DFT results

compound & case & functional & remark & result \\
\hline
bare Ag(111) & ordered monolayer of the thiol C6H5F9S (R-SH → RS* + ½ H2, R = 1H,1H,2H,2H-perfluorohexyl), 2.32 molecules per nm², 1 per cell & rev-vdW-DF2 & this kind of calculation missed its lab check; without the metal adatoms that real thiolates bind; such changes were mostly too negative & overlayer-induced change in work function ΔW 0.24 eV \\
α-quartz SiO2(0001) with 9.7 geminal silanols per nm² & ordered monolayer of the silanetriol C2H8O3Si (O-H* + R-Si(OH)3 → O-Si(OH)2R* + H2O, R = ethyl), 4.87 molecules per nm², 1 per cell & BEEF-vdW on rev-vdW-DF2 geometries & this kind of calculation missed its lab check; such changes were mostly too negative; the silanes aren't cross-linked & work function change upon coating (vacuum level shift, no band bending) -0.97 eV \\
pristine α-Al2O3(0001) & ordered monolayer of the phosphonic acid C11H25O3P (R-PO(OH)2 → RPO3H* + H*, R = undecyl, H* on a surface anion), molecular coverage 2.56 nm⁻², 1 per periodic cell & rev-vdW-DF2 & this kind of calculation missed its lab check; such changes were mostly too negative; protons moved, so the layer isn't quite the equation's product; includes a rearrangement of the surface & work function change upon coating (vacuum level shift, no band bending) -0.36 eV \\
bare Ru(0001) substrate & ordered monolayer of the carboxylic acid C7H6O2 (R-COOH → RCOO* + ½ H2, R = phenyl), molecular coverage 3.17 nm⁻², 1 per periodic cell & rev-vdW-DF2 & this kind of calculation missed its lab check; such changes were mostly too negative & overlayer-induced change in work function ΔW -1.62 eV \\